With transition-state theory on rev-vdW-DF2//r²SCAN+rVV10, we obtain for the reaction O-H* + HfCl4 → O-HfCl3* + HCl at a full inhibitor layer of 2,2,6,6-tetramethyl-3,5-heptanedione (enol) (bound by Hthd + OH* → C11H19O2* + H2O; 1.4 per nm²) on amorphous SiO₂ with 4.1 OH/nm² (1.45 nm² surface unit cell, gas-phase pressure of 10 Pa) (remark: not checked against measurements; a higher saddle may lie on the way; an unconfirmed saddle; one patch of a glass that a learned potential made; the reference layer relaxed to a lower form; the slab has a lower form; with estimated vibrations) a log10(r_net / s⁻¹) per site at 150 °C, competing reactions neglected of 0.6, a log10(r_net / s⁻¹) per site at 250 °C, competing reactions neglected of 0.3 and a log10(r_net / s⁻¹) per site at 350 °C, competing reactions neglected of 0.0.
Calculations on the reaction [C6H5N]H* + Hf(NMe2)4 → [C6H5N]Hf(NMe2)3* + HNMe2 (Hf(NMe2)4 = tetrakis(dimethylamido)hafnium) at a full inhibitor layer of aniline (bound by aniline + OH* → C6H6N* + H2O; 4.2 per nm²), less one molecule per cell, on amorphous HfO2 with 6.7 OH per nm² (1.19 nm² cell, gas at 10 Pa) with transition-state theory on optB88-vdW//r²SCAN+rVV10 (remark: not checked against measurements; one patch of a glass that a learned potential made; with estimated vibrations) yield a log10(r_net / s⁻¹) per site at 150 °C, competing reactions neglected of -7.8, a log10(r_net / s⁻¹) per site at 250 °C, competing reactions neglected of -7.4 and a log10(r_net / s⁻¹) per site at 350 °C, competing reactions neglected of -7.2.
With transition-state theory on HSE06-D3(BJ)//r²SCAN+rVV10, we obtain for the reaction O-H* + MoO2Cl2 → O-MoO2Cl* + HCl at a full inhibitor layer of aniline (bound by aniline + OH* → C6H6N* + H2O; 2.3 per nm²) on monoclinic ZrO₂(1̄11), hydroxylated (4.5 bridging OH per nm²) (1.33 nm² surface unit cell, gas-phase pressure of 10 Pa) (remark: not checked against measurements; from a constrained structure, not a true saddle; the products lie above the transition state; the separated products may be too high; with estimated vibrations) a log10(r_net / s⁻¹) per site at 250 °C, competing reactions neglected of -2.7, a log10(r_net / s⁻¹) per site at 400 °C, competing reactions neglected of 0.9 and a log10(r_net / s⁻¹) per site at 550 °C, competing reactions neglected of 2.2.
Calculations on the reaction Hf(NMe2)4 → C8H23HfN4* + H* (by C-H scission; Hf(NMe2)4 = tetrakis(dimethylamido)hafnium) at a full inhibitor layer of methoxytrimethylsilane (bound by SiMe3(OMe) → SiC4H11O* + ½ H2; 2.7 per nm²), less one molecule per cell, on clean (110) surface of tungsten (1.48 nm² surface unit cell, gas-phase pressure of 10 Pa) with transition-state theory on optB88-vdW//r²SCAN+rVV10 (remark: not checked against measurements; assumes that the H is carried off; its electronic state is in doubt; with estimated vibrations) yield a log10(r_net / s⁻¹) per site at 150 °C, competing reactions neglected of -0.2, a log10(r_net / s⁻¹) per site at 250 °C, competing reactions neglected of -1.4 and a log10(r_net / s⁻¹) per site at 350 °C, competing reactions neglected of -2.2.
With transition-state theory on optB88-vdW//r²SCAN+rVV10, we obtain for the reaction C6H9* + H2 → hexyne + H* at a full inhibitor layer of 3-hexyne (bound by hexyne → C6H9* + ½ H2; 3.2 per nm²) on bare Ru(0001) (1.57 nm² cell, gas at 10 Pa) (remark: r2SCAN+rVV10 missed its lab check on layers' densities and losses; a barrierless path may exist; a higher saddle may lie on the way; the loss may only thin the layer) a log10(r_net / s⁻¹) per site at 150 °C, competing reactions neglected of -9.5, a log10(r_net / s⁻¹) per site at 250 °C, competing reactions neglected of -5.9, a log10(r_net / s⁻¹) per site at 350 °C, competing reactions neglected of -3.5 and a log10(r_net / s⁻¹) per site at 450 °C, competing reactions neglected of -1.8.
With transition-state theory on optB88-vdW//r²SCAN+rVV10, we obtain for the reaction HfCp(NMe2)3 → Hf(C5H5)(NMe2)2* + NMe2* (HfCp(NMe2)3 = (cyclopentadienyl)tris(dimethylamido)hafnium) at a full inhibitor layer of trichloro(propyl)silane (bound by Si(nPr)Cl3 → SiC3H7Cl2* + Cl*; 2.0 per nm²) on clean (111) surface of copper (1.48 nm² surface unit cell, gas-phase pressure of 10 Pa) (remark: not checked against measurements; a product has no bond to the surface, and might desorb; an unconfirmed saddle; other bonds change too; the inhibitors move aside, over an unknown barrier; the product can fall back, so it assumes a further step that takes 1 s; with estimated vibrations) a log10(r_net / s⁻¹) per site at 150 °C, competing reactions neglected of -12.0, a log10(r_net / s⁻¹) per site at 250 °C, competing reactions neglected of -12.8 and a log10(r_net / s⁻¹) per site at 350 °C, competing reactions neglected of -13.5.
Calculations on the reaction [C6H5N]H* + MoCl5 → [C6H5N]MoCl4* + HCl at a full inhibitor layer of aniline (bound by aniline + OH* → C6H6N* + H2O; 3.6 per nm²) on wurtzite-structure (B4) CoO(0001) with 5.7 bridging OH per nm², standing in for the native oxide of cobalt (1.40 nm² surface unit cell, gas-phase pressure of 10 Pa) with transition-state theory on HSE06-D3(BJ)//r²SCAN+rVV10 (remark: not checked against measurements; from a constrained structure, not a true saddle; its electronic state is in doubt; the adsorbed precursor is ionized, so this holds only at about one per cell; the separated products may be too high; with estimated vibrations) yield a log10(r_net / s⁻¹) per site at 250 °C, competing reactions neglected of -1.5, a log10(r_net / s⁻¹) per site at 400 °C, competing reactions neglected of 1.9 and a log10(r_net / s⁻¹) per site at 550 °C, competing reactions neglected of 2.8.
With transition-state theory on r²SCAN+rVV10, we obtain for the reaction N-H* + Mo(PhEt)2 → N-Mo(PhEt)(PhEt·H)* (Mo(PhEt)2 = bis(ethylbenzene)molybdenum) on amorphous Si₃N₄ with surface densities of 4.3 NH₂ and 4.3 NH per nm² (1.16 nm² surface unit cell, gas-phase pressure of 10 Pa) (remark: this method missed its lab check on sticking probabilities; a lower path may exist; a structure isn't fully relaxed; crowded by its periodic images; its edge-sharing tetrahedra may be unusually reactive; one patch of a glass that a learned potential made; the product can fall back, so it assumes a further step that takes 1 s; the slab has a lower form; with estimated vibrations) a log10(r_net / s⁻¹) per site at 150 °C, competing reactions neglected of -19.4, a log10(r_net / s⁻¹) per site at 250 °C, competing reactions neglected of -18.7, a log10(r_net / s⁻¹) per site at 350 °C, competing reactions neglected of -18.3 and a log10(r_net / s⁻¹) per site at 450 °C, competing reactions neglected of -18.0.
Calculations on the reaction [C5HF6O2]* + MoCl5 → Cl* + [C5HF6O2]MoCl4 at a full inhibitor layer of hexafluoroacetylacetone (enol) (bound by Hhfac + OH* → C5HO2F6* + H2O; 2.7 per nm²), less one molecule per cell, on amorphous Al₂O₃ with 7.2 OH/nm² (1.11 nm² surface unit cell, gas-phase pressure of 10 Pa) with transition-state theory on optB88-vdW//r²SCAN+rVV10 (remark: not checked against measurements; from a constrained structure, not a true saddle; one patch of a glass that a learned potential made; the separated products may be too high; the slab has a lower form; the true top may be higher; with estimated vibrations) yield a log10(r_net / s⁻¹) per site at 250 °C, competing reactions neglected of -5.1, a log10(r_net / s⁻¹) per site at 400 °C, competing reactions neglected of -4.2 and a log10(r_net / s⁻¹) per site at 550 °C, competing reactions neglected of -3.6.
Calculations on the reaction MoOF4 → MoOF3* + F* on amorphous TiO₂ with 4.1 OH/nm² (1.46 nm² surface unit cell, gas-phase pressure of 10 Pa) with transition-state theory on rev-vdW-DF2//r²SCAN+rVV10 (remark: this method missed its lab check on sticking probabilities; a lower path may exist; one patch of a glass that a learned potential made; the product can fall back, so it assumes a further step that takes 1 s; with estimated vibrations) yield a log10(r_net / s⁻¹) per site at 150 °C, competing reactions neglected of -2.1, a log10(r_net / s⁻¹) per site at 250 °C, competing reactions neglected of -4.4, a log10(r_net / s⁻¹) per site at 350 °C, competing reactions neglected of -6.0 and a log10(r_net / s⁻¹) per site at 450 °C, competing reactions neglected of -7.1.
Calculations on the reaction O-[C3H9Si]* + Ru(EtCp)2 → O-Ru(EtCp)* + [C3H9Si]EtCp (Ru(EtCp)2 = bis(ethylcyclopentadienyl)ruthenium) at a full inhibitor layer of (dimethylamino)trimethylsilane (bound by SiMe3(NMe2) + H* → SiC3H9* + C2H7N; 3.4 per nm²) on amorphous InGaZnO₄ with 6.9 OH/nm² (1.16 nm² surface unit cell, gas-phase pressure of 10 Pa) with transition-state theory on optB88-vdW//r²SCAN+rVV10 (remark: not checked against measurements; crowded by its periodic images; from a constrained structure, not a true saddle; one patch of a glass that a learned potential made; the final products' energy is unknown; the slab has a lower form; with estimated vibrations) yield a log10(r_net / s⁻¹) per site at 150 °C, competing reactions neglected of -63.8, a log10(r_net / s⁻¹) per site at 250 °C, competing reactions neglected of -51.9 and a log10(r_net / s⁻¹) per site at 350 °C, competing reactions neglected of -43.8.
Calculations on the reaction [C2H3N3]* + Mo(CO)6 → [C2H3N3]Mo(CO)5* + CO at a full inhibitor layer of 1,2,4-triazole (bound by triazole → C2H3N3*; 2.6 per nm²) on clean (110) surface of molybdenum (1.54 nm² surface unit cell, gas-phase pressure of 10 Pa) with transition-state theory on r²SCAN+rVV10 (remark: not checked against measurements; from a constrained structure, not a true saddle; with estimated vibrations) yield a log10(r_net / s⁻¹) per site at 150 °C, competing reactions neglected of -5.3, a log10(r_net / s⁻¹) per site at 250 °C, competing reactions neglected of -4.7 and a log10(r_net / s⁻¹) per site at 350 °C, competing reactions neglected of -4.3.